Sn(NMe2)4 adsorbed on amorphous HfO2 with 6.7 F per nm² (molecular adsorption, coverage 0.84 nm⁻²) was studied in r²SCAN+rVV10 (remark: one small patch, and a learned potential made the glass; the surface is metastable, as it has a lower form), where its shortest bond from adsorbate N to surface Hf equals 2.46 Å, its largest change in Sn-N bond length on adsorption equals 0.098 Å, its largest change in C-N bond length on adsorption equals 0.040 Å and its largest change in C-H bond length on adsorption equals -0.014 Å.